α-cristobalite SiO2(101) with 4.9 single silanols per nm², reaction La-O-H* + Ti(OMe)4 → La-O-Ti(OMe)3* + MeOH (next cycle's ligand exchange; following O-H* + LaCp3 → O-La(C5H5)2* + CpH and then O-La(C5H5)2* + H2O → O-La(C5H5)(OH)* + CpH and then O-La(C5H5)(OH)* + H2O → O-La(OH)2* + CpH; the grafted La is bonded to two O and two OH of the surface), 1.63 nm² cell by r²SCAN+rVV10 (remark: the starting surface has a lower form) => highest occupied level of the slab relative to the vacuum level before the reaction -7.07 eV, E_LUMO of the slab vs. vacuum (before the step) -1.37 eV, outward dipole moment of the cell at the transition state relative to the unreacted surface 0.28 e Å
H-terminated Ge(111) (one H per surface Ge atom), etch step (*Ge)SiHCl2 + HCl(g) → *GeH + SiHCl3(g) (HCl breaking the last Si-Ge back bond), simulation box with 1.25 nm² in-plane area by r²SCAN+rVV10 (remark: its k-points omit Γ, so the gap may be too wide) => highest occupied level of the slab relative to the vacuum level before reaction -4.91 eV, energy of the lowest unoccupied state of the initial slab, referenced to vacuum -3.42 eV, E_HOMO − E_vac of the slab (after the step, any gaseous product desorbed) -4.69 eV
otherwise saturated H/Si(110) surface, reaction I* + H* → HI(g) (recombinative desorption) at two bonded surface atoms (Si-I and Ge-H), simulation box cross-sectional area: 1.25 nm2 by r²SCAN+rVV10 (remark: its k-points omit Γ, so the gap may be too wide) => highest occupied level of the slab relative to the vacuum level before the reaction -5.45 eV, E_LUMO of the slab vs. vacuum (before the step) -3.39 eV, energy of the slab's highest occupied state with respect to vacuum after reaction and desorption of any gaseous byproduct -5.25 eV, energy of the slab's lowest unoccupied state relative to the vacuum level after reaction and removal of any gas-phase product -4.13 eV
non-crystalline Si3N4 with surface concentrations [NH2] = 4.3 nm⁻² and [NH] = 4.3 nm⁻², etch step (*N)SiF3 + HF(g) + NH3(g) → *NH + NH3(g) + SiF4(g) (HF breaking the last Si-N back bond, with NH3 as the proton's relay; once the site has reacted with 2 HF), scission of the 1.68 Å bond at the Si with starting bonds Si-F 1.57, 1.58, 1.59 Å and Si-N 1.68 Å, in-plane cell area 1.16 nm² by r²SCAN+rVV10 (remark: one patch of a glass that a learned potential made; one site of one small amorphous model; the reference surface relaxed to a lower form; the surface is metastable, as it has a lower form) => highest occupied level of the slab relative to the vacuum level before reaction -5.09 eV, energy of the lowest unoccupied state of the initial slab, referenced to vacuum -0.94 eV
hydroxylated monoclinic HfO2(-111), with 2.3 terminal OH and 2.3 bridging OH per nm², reaction O-H* + SnI4 → O-SnI3* + HI (first ligand exchange), simulation box cross-sectional area: 1.31 nm2 by r²SCAN+rVV10 => highest occupied level of the slab relative to the vacuum level before the reaction -7.02 eV, E_LUMO of the slab vs. vacuum (before the step) -2.18 eV, energy of the slab's highest occupied state with respect to vacuum after reaction and desorption of any gaseous byproduct -6.75 eV, energy of the slab's lowest unoccupied state relative to the vacuum level after reaction and removal of any gas-phase product -4.04 eV
hydroxylated α-Al2O3(0001), with 15.3 bridging OH per nm², reaction O-Al(OMe)2* + H2O → O-Al(OH)(OMe)* + MeOH (co-reactant's ligand exchange; following O-H* + Al(OMe)3 → O-Al(OMe)2* + MeOH; the grafted Al is bonded to one O and two OH of the surface), 1.37 nm² cell by r²SCAN+rVV10 => highest occupied level of the slab relative to the vacuum level before the reaction -5.71 eV, E_LUMO of the slab vs. vacuum (before the step) -0.83 eV, outward dipole moment of the cell at the transition state relative to the unreacted surface 0.00 e Å
otherwise clean AlAs(110), reaction SH* → S* + H* (decomposition of an adsorbed fragment; the group's H moves to a surface As atom that is three or more bonds from its site, and its S atom bonds to a surface Al atom that is two bonds from its site) at two bonded surface atoms (Al-SH and As-H), 1.36 nm² cell by r²SCAN+rVV10 (remark: its k-points omit Γ, so the gap may be too wide) => highest occupied level of the slab relative to the vacuum level before the reaction -5.82 eV, E_LUMO of the slab vs. vacuum (before the step) -3.93 eV
unpassivated InAs(110) surface, etch step CH3Cl(g) → CH3 (on 1 As) + Cl (on 1 In) (CH3Cl breaking its C-Cl bond), simulation box with 1.57 nm² in-plane area by r²SCAN+rVV10 (remark: its k-points omit Γ, so the gap may be too wide) => highest occupied level of the slab relative to the vacuum level before reaction -5.40 eV, energy of the lowest unoccupied state of the initial slab, referenced to vacuum -3.72 eV